Calculated properties

Within r2SCAN+rVV10, TaAlCl8 in #63 is found to have a cohesive energy E_c including the spin-orbit interaction of 3.90 eV per atom.
OsNa3O5 in #152 was studied in r2SCAN meta-GGA, where its cohesive energy E_c including the spin-orbit interaction equals 4.36 eV per atom.
HfMgO3 in #63 was studied in r2SCAN meta-GGA, where its cohesive energy E_c including the spin-orbit interaction equals 6.52 eV per atom.
Within r2SCAN+rVV10, C4H10Cl4O2W in #9 is found to have a cohesive energy E_c including the spin-orbit interaction of 4.01 eV per atom.
Within r2SCAN meta-GGA, Ir2PtNa2S6 in #12 is found to have a cohesive energy E_c including the spin-orbit interaction of 4.18 eV per atom.
Within r2SCAN meta-GGA, LaTaP2O12S in #9 is found to have a cohesive energy E_c including the spin-orbit interaction of 5.81 eV per atom.
OsOF5 in #62 was studied in r2SCAN+rVV10, where its cohesive energy E_c including the spin-orbit interaction equals 4.00 eV per atom.
Within r2SCAN meta-GGA, Al3IrY2 in #194 is found to have a cohesive energy E_c including the spin-orbit interaction of 5.05 eV per atom.